First-principles data

O on N's site in a stack of amorphous HfO2 between TiN(001) electrodes, in the electrode's outer plane at interface 1, at a site bonded to 5 Ti, 8.6×10¹³ per cm²; DFT-r2SCAN (remark: one site in one model; not checked against measurements); defect formation energy for electrons exchanged with the electrode Fermi level, with respect to O2 and N2 molecules -2.37 eV